First-principles data

formula & space group & case & method & result \\
\hline
Sr$_{3}$TiCr$_{2}$O$_{9}$ & P3m1, trigonal & - & DFT (r2SCAN) & density of states N(E) averaged over approximately E$_{F}$ ± 0.4 eV 0.404 states/eV per atom; max. atomic spin moment m$_{s}$ 1.906 μB \\
Co$_{2}$PdPtNi$_{5}$ & Cm, monoclinic & - & DFT (r2SCAN) & density of states N(E) averaged over approximately E$_{F}$ ± 0.4 eV 0.970 states/eV per atom; spin polarization around the Fermi energy -72.60 %; Hill shear modulus 88.48 GPa; VRH Young's modulus 233.0 GPa; max. atomic spin moment m$_{s}$ 2.109 μB; mixing energy relative to Co$_{2}$Pt$_{2}$Ni$_{5}$ and Co$_{2}$Pd$_{2}$Ni$_{5}$ in the C2/m structure -2.721 meV/atom \\
TiNi$_{5}$Cu$_{2}$ & I4/mmm, tetragonal & - & hybrid DFT (HSE06) & density of states N(E) averaged over approximately E$_{F}$ ± 0.4 eV 0.365 states/eV per atom \\
B8 aluminum phosphide & - & $\mathrm{P_{Al}}$[0] center, 72-atom simulation cell & HSE12s & density of states N(E) averaged over approximately E$_{F}$ ± 0.4 eV 0.094 states/eV per atom \\
Cu4O3 & I41/amd & Ge substituting for Cu (4-fold site), 1 in 16 & DFT (r2SCAN) & density of states N(E) averaged over approximately E$_{F}$ ± 0.4 eV 0.209 states/eV per atom; spin polarization around the Fermi energy -54.11 %; M$_{tot}$ per cell 5.031 μB; max. atomic spin moment m$_{s}$ 0.556 μB \\
HfPd2Au & P4/mmm & neutral Pd-on-Hf antisite, 32-atom cell & MS-B86bl & density of states N(E) averaged over approximately E$_{F}$ ± 0.4 eV 0.331 states/eV per atom \\
Hf$_{2}$NiSi$_{2}$ & P4/mbm, tetragonal & - & hybrid DFT (HSE06) & density of states N(E) averaged over approximately E$_{F}$ ± 0.4 eV 0.267 states/eV per atom \\
Hf2TaAlC3 & R3m & neutral Hf vacancy (site 2 of 2), 28-atom cell & hybrid DFT (HSE06) & density of states N(E) averaged over approximately E$_{F}$ ± 0.4 eV 0.298 states/eV per atom \\
Sr$_{2}$Ag$_{4}$GaSn$_{3}$ & C222, orthorhombic & $\mathrm{La_{Sr}}$ center, sublattice concentration 1/6 & hybrid DFT (HSE06) & density of states N(E) averaged over approximately E$_{F}$ ± 0.4 eV 0.391 states/eV per atom \\
Rb$_{2}$NbBr$_{2}$I$_{4}$ & C2/m, monoclinic & $\mathrm{Cl_{I}}$ center (3-fold site), sublattice concentration 1/16 & DFT (PBEsol) & density of states N(E) averaged over approximately E$_{F}$ ± 0.4 eV 0.739 states/eV per atom \\
TaW$_{3}$SSe$_{7}$ & P3m1, trigonal & $\mathrm{Ta_{W}}$[0] center (site 1 of 3), 36-atom simulation cell & r2SCAN+rVV10 & density of states N(E) averaged over approximately E$_{F}$ ± 0.4 eV 0.280 states/eV per atom \\
Ta$_{2}$W$_{2}$Mo$_{3}$P$_{7}$ & P3m1, trigonal & $\mathrm{Ta_{i}}$[0] center, 56-atom simulation cell & GAM & density of states N(E) averaged over approximately E$_{F}$ ± 0.4 eV 0.418 states/eV per atom \\